compound & symmetry & case & method & remark & energy of formation [eV] \\
\hline
Ba$_{3}$AgSb$_{2}$O$_{9}$ & #164 & neutral Ag-on-Sb antisite defect (AgSb), 45-atom host supercell, chemical potentials taken from the elemental phases & PET-MAD-S 1.6 (machine-learned potential) & - & 5.28 \\
Sc$_{10}$Ga$_{3}$Bi$_{3}$ & #189 & neutral Sc-on-Bi antisite defect (ScBi), 32-atom host supercell, chemical potentials taken from the elemental phases & PET-OMAD-S (machine-learned potential) & - & 2.89 \\
Y$_{8}$AuGe$_{5}$ & #82 & neutral Y vacancy (VY) (next to 3 Ge), 28-atom host supercell, chemical potentials taken from the elemental phases & r2SCAN & - & 3.00 \\
La$_{3}$AgAl$_{3}$Ge$_{2}$ & #157 & neutral Ge self-interstitial ($\mathrm{Ge_{i}}$), 27-atom host supercell, chemical potentials taken from the elemental phases & PET-OMAD-S (machine-learned potential) & - & 1.06 \\
disilicon carbide & #10 & neutral C vacancy (VC) (next to 1 C), 24-atom supercell, Si-rich conditions & PBEsol & - & 2.62 \\
In$_{7}$GaAsSb$_{7}$ & #8 & neutral As-on-In antisite defect (AsIn) (site 7 of 7), 48-atom host supercell, chemical potentials taken from the elemental phases & LDA & doubtful: it includes the strain energy of another functional's geometry & 1.33 \\
MgBi$_{2}$Te$_{4}$ & #166 & neutral Te-on-Bi antisite defect (TeBi), 28-atom host supercell, chemical potentials taken from the elemental phases & r2SCAN+D3(BJ) & - & 1.62 \\
WMo$_{3}$Se$_{6}$Te$_{2}$ & #187 & neutral Xe interstitial ($\mathrm{Xe_{i}}$), 36-atom host supercell, chemical potentials taken from the elemental phases & r2SCAN+rVV10 & - & 3.04 \\
YWN$_{3}$ & #161 & neutral W-on-Y antisite defect (WY), 40-atom host supercell, chemical potentials taken from the elemental phases & MACE-MPA-0 (machine-learned potential) & - & 3.55 \\
TiMo$_{3}$Te$_{8}$ & #187 & neutral Mo vacancy (VMo) (site 2 of 2), 36-atom host supercell, chemical potentials taken from the elemental phases & r2SCAN+rVV10 & - & 3.91 \\
RaPdO$_{2}$ & #63 & neutral O vacancy (VO), 32-atom host supercell, chemical potentials taken from the elemental phases & optPBE-vdW & - & 2.75 \\
In2Al4P5Sb & Cm & neutral P-on-Al antisite (site 4 of 4), 36-atom cell, from the pure elements & PBEsol & - & 2.69 \\
InAlSb$_{2}$ & #160 & neutral Sb vacancy (VSb) (next to 1 Al and 3 In), 32-atom host supercell, chemical potentials taken from the elemental phases & PBEsol & doubtful & 2.23 \\
SnGeSeTe & #6 & neutral Sn-on-Te antisite defect (SnTe), 32-atom host supercell, chemical potentials taken from the elemental phases & r2SCAN & doubtful: it includes the strain energy of another functional's geometry & 1.29 \\
ZnN6 & P1 & neutral Zn vacancy, 28-atom cell, Zn-rich & PBEsol & doubtful: it relaxed to a cell whose proportions differ from the given one's by over 8% & 4.70 \\
Sr$_{2}$Mg$_{5}$Si$_{3}$ & #99 & neutral Si-on-Mg antisite defect (SiMg) (8-fold site), 30-atom host supercell, chemical potentials taken from the elemental phases & HSE06 & doubtful: it includes the strain energy of another functional's geometry & 0.60 \\
HfZrV$_{4}$ & #216 & neutral Zr-on-vanadium antisite defect ($\mathrm{Zr_{V}}$), 24-atom host supercell, chemical potentials taken from the elemental phases & PET-OMat-S (machine-learned potential) & - & 0.67 \\
Ga4Al2N5P & Cm & neutral Ga vacancy (site 3 of 4), 36-atom cell, from the pure elements & r2SCAN & - & 4.81 \\
Ba$_{2}$AuAg$_{3}$Sn$_{4}$ & #115 & neutral Ag vacancy (VAg) (5-fold site), 30-atom host supercell, chemical potentials taken from the elemental phases & r2SCAN+SOC & doubtful: it includes the strain energy of another functional's geometry & 0.67 \\
Sr2Cu3ZnSn4 & P-4m2 & neutral Zn-on-Sn antisite (site 3 of 3), 30-atom cell, from the pure elements & r2SCAN & doubtful & 0.72 \\
Pd2AgZn & Fm-3m & neutral Pd-on-Ag antisite, 32-atom cell, from the pure elements & vdW-DF2 & - & -0.15 \\
MnSnSb2O8 & Cmmm & neutral Mn-on-Sb antisite, 24-atom cell, from the pure elements & HSE06 & not the ground state; doubtful: it includes the strain energy of another functional's geometry & -0.08 \\
Sc$_{4}$InGeC$_{2}$ & #187 & neutral C vacancy (VC), 32-atom host supercell, chemical potentials taken from the elemental phases & r2SCAN & - & 1.71 \\
MgCu$_{2}$ & #194 & neutral Cu vacancy (VCu) (site 1 of 2), 36-atom supercell, Cu-rich conditions & LDA & doubtful: it includes the strain energy of another functional's geometry & 1.33 \\
GaAl6P2As5 & R3m & neutral As vacancy (site 3 of 5), 42-atom cell, from the pure elements & PBEsol & - & 3.76 \\
ScPd6Sb & P4/mmm & neutral O interstitial, 32-atom cell, from the pure elements & PBEsol & - & 0.38 \\
LaZnSi & #194 & neutral Zn self-interstitial ($\mathrm{Zn_{i}}$), 24-atom host supercell, chemical potentials taken from the elemental phases & PET-MAD-S 1.6 (machine-learned potential) & - & 1.37 \\
RhCu$_{5}$ & #65 & neutral Rh-on-Cu antisite defect (RhCu) (site 3 of 3), 36-atom supercell, Cu-rich conditions & HSE06 & doubtful: it includes the strain energy of another functional's geometry & 0.40 \\
Zn$_{6}$SeTe$_{5}$ & #6 & neutral Zn vacancy (VZn) (site 2 of 6), 24-atom host supercell, chemical potentials taken from the elemental phases & optPBE-vdW & doubtful: it includes the strain energy of another functional's geometry & 2.07 \\
Ta$_{2}$Se & - & neutral Ta vacancy (VTa) (13-fold site) in a sheet, 54-atom supercell, Se-rich conditions & mBEEF & doubtful: it includes the strain energy of another functional's geometry & -0.03 \\
ZrVO4 & P2/c & neutral Zr vacancy, 24-atom cell, from the pure elements & PBEsol & - & 7.09 \\
In5GaP5As & Pmm2 & neutral P vacancy (site 4 of 5), 24-atom cell, from the pure elements & MACE-MPA-0 (machine-learned potential) & - & 2.11 \\